Calculations on a surface Si atom (bonded to 2 Si, and to 2 F of the adsorbate; 1.1 Å above the adsorbate-free surface's top heavy atom) beside reacted SF4 (split into F2S (on Si) and 2 × F (on Si)) on H/Si(100)-(2×1) (1 ML, one H per dimer atom) (at a coverage of 0.85/nm²) with r2SCAN on r2SCAN+rVV10 geometries (remark: other products may be lower) yield a Bader charge of Si (ground state) of 1.54 e and a Bader charge of Si (with the core hole, counting its charge) of 0.99 e.
Calculations on BH₃ adsorbed on the clean NiAl(110) surface (undissociated, 1.08 molecules/nm²) with vdW-DF2 yield a shortest bond from adsorbate B to surface Ni of 2.25 Å.
Calculations on a near-interface Si dangling bond with three C neighbours at nitrided SiO₂ on the (0001) and (000-1) faces of 4H-SiC (0.7 Å into the 4H-SiC from interface 1, the Si face, (0001), of 4H-SiC against nitrided SiO2, total charge 0, reaction: Si• + H2 → Si-H + H) with RPBE (remark: one path at one site in one model; the same calculation in HSE06 missed its lab check) yield an energy of the initial state relative to the neutral dangling bond alone and H2 in the gas of 0.47 eV and a reaction energy from separated reactants to separated products of 0.90 eV.
With DFT (PBEsol), we obtain for m-Hf₀.₅Zr₀.₅O₂ (P21/c) (-1% biaxial strain relative to the polar phase's (111) plane, lowest-energy orientation for this phase, one Hf₁₆Zr₁₆O₆₄ SQS cell) (remark: not checked against measurements; the monoclinic phase is strongly distorted) an energy relative to the polar Pca21 film of 20.8 meV per formula unit.
With RPBE//rev-vdW-DF2, we obtain for the reaction Ir(EtCp)(CO)2(g) → Ir(s) + cyclo[C(CHCH3)CHCHCHCH](g) + 2 CO(g) + 1/2 H2(g) (remark: this method missed its lab check, putting depositions too far uphill) an electronic reaction energy of 2.29 eV, a reaction free energy with each gas at 1 bar (200 °C) of 0.26 eV, a reaction free energy with each gas at 1 bar (300 °C) of -0.11 eV and a reaction free energy with each gas at 1 bar (400 °C) of -0.47 eV.
With r2SCAN-D4//ωB97X-D3(BJ), we obtain for the gas-phase ion-pair formation e⁻ + S(OH)(OEt) → S(OH)⁻ + OEt⁺ (rearranged) + e⁻ (remark: not checked against measurements) a thermochemical threshold energy at 0 K of 7.50 eV.
Calculations on the gas-phase dissociative electron attachment e⁻ + Ta(O)H(OiPr)2 → Ta(O)H(OiPr)⁻ + OiPr with PBE0-D3(BJ)//ωB97X-D3(BJ) (remark: not checked against measurements) yield a thermochemical threshold energy at 0 K of 4.33 eV.
Calculations on the intermediate in the aqueous cleavage of the Si-Si bond of SiH2(SiH3)-SiH3 (a cluster model of silicon) by HF2⁻ with NH4⁺ (3 further explicit waters, etchant at 1 mol/L, its parts already together, associative path; at this point: adduct) with B3LYP-D4/C-PCM yield a Si-Si distance (bond to the leaving group) of 2.345 Å, a Si-F distance (new bond) of 1.944 Å and an angle between the new bond and the bond to the leaving group of 90 degrees.
Calculations on dmpd adsorbed on Ru(10-11) (dmpd: 2,4-dimethylpentadienyl) with r2SCAN+rVV10//rev-vdW-DF2 (remark: the same calculation in rev-vdW-DF2 missed its lab check) yield a formation energy (against CH4(g) and H2(g)) of 4.08 eV.
With harmonic transition-state theory on r2SCAN+rVV10//rev-vdW-DF2, we obtain for splitting of SiF₂(CH₃)₂* into co-products SiF₂CH₃* and CH₃* on the (110) face of molybdenum (remark: the same calculation in rev-vdW-DF2 missed its lab check on barriers; DFT didn't follow the whole path) a log10 of the forward rate constant in s⁻¹ (200 °C) of 6.1, a log10 of the forward rate constant in s⁻¹ (300 °C) of 6.9, a log10 of the forward rate constant in s⁻¹ (400 °C) of 7.4, a log10 of the backward rate constant in s⁻¹ (300 °C, per site at unit coverages) of -2.6 and a log10 of the reaction probability per collision from the gas (300 °C) of -4.2.
With rev-vdW-DF2//r2SCAN+rVV10, we obtain for the reaction [C2H5O]* + MoO2Cl2 → Cl* + [C2H5O]MoO2Cl at a full inhibitor layer of ethanol (bound by EtOH + OH* → C2H5O* + H2O; 5.9 per nm²) on amorphous HfO₂ surface bearing 6.7 OH groups per nm² (1.19 nm² periodic slab model) (remark: not checked against measurements; in the adsorbed product the ligand only bridges to the surface; one patch of a glass that a learned potential made) a reaction energy (from the separated reactants to the adsorbed products) of -0.06 eV.
Calculations on the reaction RuCp2 → C10H9Ru* + H* (by C-H scission; RuCp2 = bis(cyclopentadienyl)ruthenium) at a full inhibitor layer of 3-hexyne (bound by hexyne → C6H9* + ½ H2; 2.7 per nm²), less one molecule per cell, on bare Cu(111) (1.48 nm² cell, gas at 10 Pa) with transition-state theory on rev-vdW-DF2//r2SCAN+rVV10 (remark: not checked against measurements; an unconfirmed saddle; assumes that the H is carried off; the inhibitors move aside, over an unknown barrier; with estimated vibrations) yield a log10 of the net rate per site in s⁻¹, ignoring competing reactions (150 °C) of -7.2, a log10 of the net rate per site in s⁻¹, ignoring competing reactions (250 °C) of -5.8 and a log10 of the net rate per site in s⁻¹, ignoring competing reactions (350 °C) of -4.8.
With r2SCAN + Boltzmann transport with a constant mean free path, we obtain for Fe₃Al₂Si₄ (No. 63) (crystal structure from r2SCAN, cell edges a, c, b in order of increasing length) (remark: not checked against measurements) a transverse orbital magnetoresistance Δρ/ρ (averaged over three axes, with field times mean free path at 100 T nm) of 0.46 %, a transverse orbital magnetoresistance Δρ/ρ (averaged over three axes, with field times mean free path at 1000 T nm) of 32 %, a longitudinal orbital magnetoresistance Δρ/ρ (averaged over three axes, with field times mean free path at 100 T nm) of 0.12 % and a longitudinal orbital magnetoresistance Δρ/ρ (averaged over three axes, with field times mean free path at 1000 T nm) of 4.1 %.
With optB88-vdW//rev-vdW-DF2, we obtain for HI adsorbed on the Al/Ir-terminated IrAl(110) surface (remark: the same calculation in rev-vdW-DF2 missed its lab check) an adsorption energy (negative if bound) of -0.59 eV.
Calculations on the reaction Si-O + NH3 → Si-NH2 + H-O of one molecule with one Si-O bond in normal-density amorphous SiO₂ generated by bond switching (scission of a representative 1.61 Å bond, with 4 O around the attacked silicon and 2 Si subtending 146° at the leaving oxygen) with transition-state theory on r2SCAN+rVV10 (remark: not checked against measurements; the glass is a bond-switching model; other bonds change too; includes the molecule's move from another atom, where it may react more easily; no tunnelling or back reaction) yield a log10 of the prefactor in s⁻¹ (including the zero-point term, 25 °C) of 15.2, a log10 of the rate constant in s⁻¹ (once the molecule is beside the bond, 400 °C) of -0.6, a log10 of the prefactor in s⁻¹ (including the zero-point term, 400 °C) of 13.9, a log10 of the rate constant in s⁻¹ (once the molecule is beside the bond, 900 °C) of 5.2 and a log10 of the prefactor in s⁻¹ (including the zero-point term, 900 °C) of 13.5.
Calculations on dissociative electron ionisation of an isolated CClBr₂I molecule into CClBr₂⁺, atomic iodine and 2 outgoing electrons with ωB97M-V//ωB97X-D3(BJ) yield a thermochemical threshold energy at 0 K of 9.43 eV.
Calculations on an O atom (neighbours Zn at 2.08 Å (which has 4 O), In at 2.08 Å (5 O), In at 2.12 Å (4 O), Ga at 2.12 Å (5 O)) in low-density a-InGaZnO₄ model with ρ = 4.75 g·cm⁻³ (quenched, defect-free, sample ID 6) with r2SCAN ΔSCF (remark: not checked against measurements; a learned potential made the glass) yield a core-level O 1s binding-energy shift (relative to its element's mean in the defect-free film) of 0.03 eV.
Calculations on CH₃CHCH₂ on Rh(211) with rev-vdW-DF2 (remark: this method missed its lab check on binding energies) yield a harmonic free energy of adsorption at 10 Pa (200 °C) of -0.42 eV, a harmonic free energy of adsorption at 10 Pa (300 °C) of -0.16 eV and a harmonic free energy of adsorption at 10 Pa (400 °C) of 0.10 eV.
With hybrid DFT (HSE06), we obtain for the Au adatom at the Se surface of suspended single-layer Janus 2H-MoSSe (remark: such values missed their lab check) a transition level above valence band (+1/0) of 0.31 eV, a transition level below conduction band (+1/0) of 1.79 eV, a transition level relative to the vacuum level (+1/0) of -5.75 eV, a transition level above valence band (0/-1) of 1.76 eV, a transition level below conduction band (0/-1) of 0.35 eV and a transition level relative to the vacuum level (0/-1) of -4.31 eV.
With r2SCAN on r2SCAN+rVV10 geometries, we obtain for an S atom (in F4S, which has no bond to the surface; bonded to 4 F) of reacted SF6 (split into F4S (with no bond to the surface) and 2 × F (on Si)) on dimerized (100) surface of Si₀.₅Ge₀.₅ with (2×1) periodicity and one hydrogen atom adsorbed on each dimer atom (at a coverage of 0.82/nm²) (remark: one random arrangement of the alloy; other products may be lower) a Bader charge of S (ground state) of 2.62 e.
With r2SCAN+rVV10, we obtain for a (110) rs-MgO/rs-CaO SL (3 and 1 cation planes in turn, stress-free, space group Pmmm, pseudocubic axes a ≤ b) (remark: this method missed its lab check) a soft-mode frequency along a of 158 cm-1, a soft-mode frequency along b of 158 cm-1, a soft-mode frequency along c of 239 cm-1, a soft-mode share of the ionic permittivity along a of 0.39, a soft-mode share of the ionic permittivity along b of 0.39 and a soft-mode share of the ionic permittivity along c of 0.85.
With DFT (r2SCAN), we obtain for interstitial K in amorphous GeO₂ (EF halfway between the valence and conduction band edges) (remark: not checked against measurements; a learned potential made the glass) a most stable charge state of 1 e.
With LAK on r2SCAN geometries, we obtain for an O atom (of a hydroxyl; neighbours Ga at 1.97 Å (which has 5 O), Ga at 1.99 Å (5 O), Zn at 2.37 Å (5 O); H at 0.990 Å; 0.99 Å from the defect) at interstitial H (charge +1; as a hydroxyl; nearest metals Ga at 2.3 Å, Ga at 2.5 Å, Ga at 2.5 Å, In at 2.6 Å and Zn at 3.0 Å) in In-Ga-Zn oxide (amorphous, 2:2:1 metal atomic ratio) (remark: such values missed their lab check; a learned potential made the glass) a quadrupole coupling C_Q of ¹⁷O of -5.33 MHz and a field-gradient asymmetry η of 0.37.
With hybrid DFT (HSE06), we obtain for LaGa6 (P4/nbm) (r2SCAN structure) a mean Fermi velocity of 10.4 ×10⁵ m/s.
Calculations on gaseous MoH(cyclo[CH2CHCHCHCHCHCH])(OB(OSiH3)2)(CO)2 with ωB97X-D3(BJ) yield a dipole moment of 5.39 D.
With DFT (LDA), we obtain for m-Hf₀.₅Zr₀.₅O₂ (space group P21/c) with uncompensated oxygen vacancies at 3.12% of oxygen sites (+2% biaxial strain relative to the polar phase's (001) plane, lowest-energy orientation for this phase, one Hf₁₆Zr₁₆O₆₂ SQS cell) (remark: not checked against measurements) a shortest edge of the pseudocubic cell of 5.080 Å, a middle edge of the pseudocubic cell of 5.098 Å and a longest edge of the pseudocubic cell of 5.299 Å.
With B2GP-PLYP-D3(BJ)//ωB97X-D3(BJ), we obtain for the gas-phase dissociative ionization e⁻ + CH3C≡CH → CH2C≡CH⁺ + H + 2 e⁻ (parent molecule: propyne) (remark: this method's mean absolute error is over its lab check's limit) a thermochemical threshold energy at 0 K of 12.41 eV.
Calculations on the gas-phase dissociative ionization e⁻ + SiBr(OMe)2 → Si(OMe)2 + Br⁺ + 2 e⁻ with CCSD(T)//ωB97X-D3(BJ) (remark: not checked against measurements) yield a thermochemical threshold energy at 0 K of 13.65 eV.
With rev-vdW-DF2 with spin-orbit coupling, we obtain for a pair of parallel-oriented WSi₂N₄ septuple layers stacked AbBcBbA BcCaCcB from bottom to top (stacking sequence read from the bottom up, capital letters denote anions) (remark: not checked against measurements) a theoretical band gap of 1.90 eV.
With r2SCAN+rVV10, we obtain for monoclinic ZrO₂ (P21/c) alloyed with La and Ta at 3.12% and 3.12% of the metal sites, respectively (unstressed, disorder represented by a single Zr₃₀LaTaO₆₄ quasirandom cell) (remark: not checked against measurements) a theoretical band gap (counting any defect levels) of 4.07 eV.
Calculations on the first intermediate in the aqueous cleavage of the Si-O bond of SiF3-OB(OH)2 (a cluster model of borosilicate glass) by HF2⁻ (3 further explicit waters, etchant at 1 mol/L, associative path; at this point: adduct) with B3LYP-D4/C-PCM yield a Si-O distance (bond to the leaving group) of 1.649 Å.
Calculations on a Sb substitutional on B in cubic boron arsenide (No. 216) (uncharged) with HSE06 (partly with r2SCAN force constants) + T-matrix (remark: not checked against measurements; rough, as its electronic state depends on the k-points; rough, as an atom is too loosely held to be harmonic; the force constants are rough) yield a resonant phonon-scattering frequency of 1.2 THz.